ordered SnS0.2Se0.4Te0.4 (No. 160); HSE06 (remark: doubtful: this method may have relaxed the cell to another structure than the given one); calculated band gap 0.35 eV
MoCu3 (Pmm2); HISS; calculated band gap 0.00 eV
BiSbSTe2 (Cm), +1% uniaxial strain along [010]; RS-DDH; calculated band gap 0.57 eV
Rb2NaTeH (P4/mmm); HSE06; calculated band gap 1.86 eV
ScGaN2 (Cm), +2% uniaxial strain along [010]; GGA-PBEsol; calculated band gap 1.68 eV
CuHg2GaS4 (I-4); GAM (remark: doubtful: the gap is so narrow that the bands may be crossed or inverted); calculated band gap 0.10 eV
Ag3VTe4 (No. 215), +2% biaxial strain in the (110) plane; HSE06; calculated band gap 1.31 eV
ordered Ga0.75Al0.25P0.5Sb0.5 (No. 25); GW (G0W0 from HSE06); calculated band gap 1.18 eV